Calculated properties

reaction Ir(hfac)(CO)2(g) + 9/2 CH3CH2OH(g) → Ir(s) + 9/2 CH3CHO(g) + 3/2 C2H2(g) + 4 CO(g) + 1/2 H2(g) + 6 HF(g), hfac: hexafluoroacetylacetonate by r2SCAN+rVV10//rev-vdW-DF2 (remark: this method missed its lab check, putting depositions too far uphill) → reaction energy without zero-point or thermal corrections 8.75 eV, Δ_rG at 200 °C, p_i = 1 bar for every gas -0.53 eV, Δ_rG at 300 °C, p_i = 1 bar for every gas -2.22 eV, Δ_rG at 400 °C, p_i = 1 bar for every gas -3.92 eV